Computed values

formula & symmetry & theory & remark & E$_{form}$ [eV/atom] \\
\hline
KCsH$_2$S$_2$ & Pm, #6 & DFT-PBEsol & - & -0.78 \\
In$_4$N$_3$Sb & R3m, #160 & SCAN & doubtful: it includes the strain energy of another functional's geometry & 0.05 \\
Pt$_3$CoRu$_2$V$_2$ & Fmmm, #69 & DFT-r2SCAN & - & -0.32 \\
Pd$_5$NiTi$_2$ & I4/mmm, #139 & DFT (LDA) & doubtful: it includes the strain energy of another functional's geometry & -0.61 \\
Zr$_3$B$_4$ & Immm, #71 & RPA@PBEsol & doubtful: it includes the strain energy of another functional's geometry & -0.88 \\
Al$_6$AsPS$_4$ & C2/m, #12 & DFT-HSE06 & - & -0.55 \\
VAlBa$_2$O$_6$ & Fm$\bar{3}$m, #225 & DFT-r2SCAN & - & -3.06 \\
CuAl2-type NiTa$_2$ & - & vdW-DF & - & -0.21 \\
RuY$_2$Te & R$\bar{3}$m, #166 & DFT-HSE06 & - & -0.79 \\
GaAgSeTe & I2$_1$2$_1$2$_1$, #24 & DFT-PBEsol & - & -0.30 \\
MgSn$_3$SSe$_3$ & R3m, #160 & DFT-HSE06 & - & -0.61 \\
Pd$_2$ZrP$_2$ & P$\bar{3}$m1, #164 & DFT-HSE06 & doubtful: it includes the strain energy of another functional's geometry & -0.96 \\
Au$_2$AgY & P4/mmm, #123 & DFT-PBEsol & - & -0.45 \\
AlGa$_2$InAs$_4$ & R3m, #160 & DFT-r2SCAN & - & -0.46 \\
YSc2InN4 & Pmmm & WC & doubtful: it includes the strain energy of another functional's geometry & -1.66 \\
InBaP & P3m1, #156 & DFT-HSE06 & doubtful: it includes the strain energy of another functional's geometry & -0.75 \\